Within HSE06 ΔSCF on r2SCAN+rVV10 geometries, a C atom (in C2H6GaO; bonded to 2 H, C and Ga) of the adsorbed product of the step O-GaEt2* + H2O → O-GaEt(OH)* + C2H6 (earlier: GaEt3 binds at O-H and loses Et as C2H6) on hydroxylated w-ZnO(0001) with a bridging OH coverage of 5.6 nm⁻² (adsorption density 0.92 nm⁻²) (remark: not checked against measurements; the slab has an unscreened polarization field; the product may have lower forms) is found to have a core-level C 1s binding-energy shift (relative to C bonded to 2 H, C and Ga in gaseous GaEt3) of -1.91 eV.
A C atom (in C5H7O2; bonded to H and 2 C) of reacted acetylacetone (enol) (split into C5H7O2 (on Hf) and H (on O)) on clean monoclinic HfO$_{2}$($\bar{1}$11) surface (adsorption density 0.76 nm⁻²) was studied in PBEsol ΔSCF on r2SCAN+rVV10 geometries (remark: not checked against measurements; other products may be lower), where its BE(C 1s) − BE(C 1s of C bonded to H and 2 C in Hacac gas) equals -0.60 eV.
A C atom (in C4H12N2Sn, which has no bond to the surface; bonded to 3 H and N; one of 4 alike) of reacted Sn(NMe2)4 (split into C4H12N2Sn (with no bond to the surface), C2H6N (on Si) and C3H9N (with CH3 from the slab, with no bond to the surface)) on α-cristobalite SiO2(101) with 2.4 OSiMe3 and 2.4 OH per nm² (coverage 0.61 per nm²) was studied in r2SCAN ΔSCF on r2SCAN+rVV10 geometries (remark: not checked against measurements; one of several forms of this termination; other products may be lower), where its shift in C 1s binding energy from that of C bonded to 3 H and N in tetrakis(dimethylamido)tin(IV) vapour equals -1.08 eV, its C 1s BE shift (initial-state only, vs. C bound to 3 H and N in TDMASn gas) equals -0.32 eV and its final-state (screening) part of the C 1s shift (relative to C bonded to 3 H and N in gaseous Sn(NMe2)4) equals -0.76 eV.
Within PBEsol ΔSCF on r2SCAN geometries, N on C's site next to O on C's site in C (Fd-3m) (charge -1, atom: C with 1 O at 1.37 Å and 3 C at 1.51 to 1.58 Å, 1.4 Å from the defect) (remark: such values missed their lab check) is found to have a C 1s core-level shift relative to the perfect crystal of 0.42 eV.
A C atom (in C6H16NSi; bonded to H, 2 C and N; one of 2 alike) of reacted SiH3(NiPr2) (split into C6H16NSi (on Al and O) and H (on Al)) on bare α-Al2O3(0001) (coverage 0.73 per nm²) was studied in r2SCAN ΔSCF on r2SCAN+rVV10 geometries (remark: not checked against measurements; other products may be lower), where its core-level C 1s binding-energy shift (relative to C bonded to H, N and 2 C in gaseous SiH3(NiPr2)) equals -0.06 eV, its initial-state part of the C 1s shift (relative to C bonded to H, N and 2 C in gaseous SiH3(NiPr2)) equals 0.88 eV and its final-state (screening) part of the C 1s shift (relative to C bonded to H, N and 2 C in gaseous SiH3(NiPr2)) equals -0.94 eV.
A C atom (bonded to 3 H and Si; one of 2 alike) of intact adsorbed SiMe2(NMe2)2 on clean CoSi$_{2}$(111) with the surface stacking sequence Si/Co/Si (adsorption density 0.91 nm⁻²) was studied in PBEsol ΔSCF on r2SCAN+rVV10 geometries (remark: not checked against measurements; the hole is probably overscreened in this small cell), where its binding-energy shift ΔE$_{B}$ of the C 1s level from that of C bound to 3 H and Si in gaseous (CH3)2Si[N(CH3)2]2 after addition of the adsorbate-free surface's work function φ equals 0.52 eV.
Within r2SCAN ΔSCF on r2SCAN+rVV10 geometries, a C atom (bonded to 2 H, N and C; one of 2 alike) of intact adsorbed SiMe3(NEt2) on bare Ru(0001) (coverage 0.99 per nm²) (remark: not checked against measurements) is found to have a core-level C 1s binding-energy shift (relative to C bonded to 2 H, N and C in gaseous SiMe3(NEt2), after adding the adsorbate-free surface's work function) of -0.36 eV, an initial-state part of the C 1s shift (relative to C bonded to 2 H, N and C in gaseous SiMe3(NEt2), after adding the adsorbate-free surface's work function) of 2.05 eV and a final-state (screening) part of the C 1s shift (relative to C bonded to 2 H, N and C in gaseous SiMe3(NEt2), after adding the adsorbate-free surface's work function) of -2.41 eV.
A C atom (bonded to 2 C and N) of intact adsorbed aniline on bare Ge(100), with buckled dimers (p(2×2)) (coverage 0.78 per nm²) was studied in HSE06 ΔSCF on r2SCAN+rVV10 geometries (remark: not checked against measurements; less sure, as electrons probably drifted into a level that the hole pulls down), where its shift in carbon 1s binding energy from that of carbon bonded to nitrogen and 2 carbon atoms in aniline vapour equals -0.18 eV.
Within r2SCAN ΔSCF on r2SCAN+rVV10 geometries, a C atom (in CH3; bonded to 3 H, and to Si of the surface) of reacted SiMe3(OMe) (split into C3H9OSi (on Si) and CH3 (on Si)) on pristine p(2×2)-reconstructed Si(100) with buckled dimers (adsorption density 0.85 nm⁻²) (remark: not checked against measurements; other products may be lower) is found to have a core-level C 1s binding-energy shift (relative to C bonded to 3 H and O in gaseous SiMe3(OMe)) of -3.27 eV, an initial-state part of the C 1s shift (relative to C bonded to 3 H and O in gaseous SiMe3(OMe)) of -0.85 eV and a final-state (screening) part of the C 1s shift (relative to C bonded to 3 H and O in gaseous SiMe3(OMe)) of -2.42 eV.
A C atom (bonded to 3 H and Si; one of 3 alike) of intact adsorbed SiMe3(NMe2) on pristine surface of amorphous InGaZnO$_{4}$ (adsorption density 0.86 nm⁻²) was studied in PBEsol ΔSCF on r2SCAN+rVV10 geometries (remark: not checked against measurements; one small patch, and a learned potential made the glass), where its C 1s core-level shift relative to C bonded to 3 H and one Si in gas-phase SiMe3(NMe2) equals 0.21 eV.
A C atom (bonded to 1 C at 1.64 Å and 3 Si at 1.90 to 1.93 Å; 2.6 Å from the defect's centre; 1.3 Å into the 4H-SiC from the interface at the Si face (0001) of 4H-SiC) at a regular C-C bond with added H (charge +1; 0.2 Å into the 4H-SiC from the interface at the Si face (0001) of 4H-SiC) in a stack of SiO2 on the polar faces of 4H-SiC (model 4) was studied in PBEsol ΔSCF on HSE06 geometries (remark: atoms' shifts narrowly missed their lab check; one small model of the interface; the passivant doesn't stay bonded at the defect), where its E$_{B}$(C 1s) − ⟨E$_{B}$⟩(C 1s inside defect-free 4H-SiC) equals 0.98 eV, its initial-state component of the C 1s binding-energy shift, referenced to the average peak position inside pristine 4H-SiC equals 0.87 eV and its C 1s final-state shift with respect to the mean line in the interior of pristine 4H-SiC equals 0.11 eV.
A C atom (in C5MoO5; bonded to O and Mo, and to 3 Mo of the surface; one of 3 alike) of the adsorbed product of the step Mo(CO)6 → Mo(CO)5* + CO* on clean Mo(110) (adsorption density 0.89 nm⁻²) was studied in r2SCAN ΔSCF on r2SCAN+rVV10 geometries (remark: not checked against measurements; the product may have lower forms), where its C 1s core-level shift (work function of the adsorbate-free surface added) with respect to C bound to O and Mo in gaseous molybdenum hexacarbonyl equals -4.20 eV, its initial-state part of the C 1s shift (relative to C bonded to O and Mo in gaseous hexacarbonylmolybdenum, after adding the adsorbate-free surface's work function) equals -0.72 eV and its final-state (screening) part of the C 1s shift (relative to C bonded to O and Mo in gaseous hexacarbonylmolybdenum, after adding the adsorbate-free surface's work function) equals -3.48 eV.
Within PBEsol ΔSCF on r2SCAN geometries, As on Si's site next to interstitial N in 4H-SiC (P63mc) (4H polytype, charge 0, on the Si site with 4 C at 1.89 to 1.90 Å, atom: C with 1 N at 1.42 Å, 2 Si at 1.85 to 1.86 Å and 1 As at 1.88 Å, 1.4 Å from the defect) (remark: such values missed their lab check) is found to have a C 1s core-level shift relative to the same site in the perfect crystal of 0.82 eV and a C 1s BE shift referenced to the mean over C sites in the pristine host of 0.85 eV.
A C atom (in C5H5Ru; bonded to H, 2 C and Ru; one of 5 alike) of the adsorbed product of the step RuCp2 → Ru(C5H5)* + C5H5* on bare Cu(111) (coverage 1.14 per nm²) was studied in PBEsol ΔSCF on r2SCAN+rVV10 geometries (remark: not checked against measurements; the product may have lower forms), where its ΔBE(C 1s) vs. C bonded to H, 2 C and Ru in RuCp2(g) after adding Φ of the adsorbate-free surface equals -0.70 eV.
A C atom (bonded to H and 2 C; C-C 1.36 to 1.47 Å; one of 2 alike) of intact adsorbed MgCp2 on (2×2)-O_fcc/Ir(111) at θ_O = 0.25 (adsorption density 0.98 nm⁻²) was studied in PBEsol ΔSCF on r2SCAN+rVV10 geometries (remark: not checked against measurements; partly dissociated, with a bond stretched by over 18%), where its core-level C 1s binding-energy shift (relative to C bonded to H, 2 C and Mg in gaseous MgCp2, after adding the adsorbate-free surface's work function) equals -0.80 eV.
A C atom (in C4H12HfN2; bonded to 3 H and N; one of 4 alike) of the adsorbed product of the step N-H* + N-Hf(NMe2)3* → (N)2Hf(NMe2)2* + HNMe2 (earlier: Hf(NMe2)4 binds at N-H and loses NMe2 as HNMe2) on β-Si$_{3}$N$_{4}$(0001) surface with 6.0 NH$_{2}$ and 6.0 NH groups per nm² (adsorption density 0.67 nm⁻²) was studied in HSE06 ΔSCF on r2SCAN+rVV10 geometries (remark: not checked against measurements; the product may have lower forms), where its C 1s CLS vs. the C site with one N and 3 H as bonded neighbours in gas-phase TDMAHf equals -1.24 eV.